HSE06 + Boltzmann transport with a constant mean free path predicts that Pd2As [Cmc21] (r2SCAN structure, axes a < c < b) (remark: the same calculation in r2SCAN missed its lab check) has an ordinary Hall coefficient for B ∥ a and ωcτ ≪ 1 at 295 K (RH < 0 for electrons) of -11.9 ×10⁻¹⁰ m³/C, an ordinary low-field Hall coefficient RH for B ∥ b at 295 K (negative for electrons) of 0.475 ×10⁻¹⁰ m³/C, a low-field ordinary Hall coefficient RH at 295 K for B ∥ c of 2.42 ×10⁻¹⁰ m³/C and an orientationally averaged weak-field ordinary Hall coefficient at 295 K of -3.01 ×10⁻¹⁰ m³/C.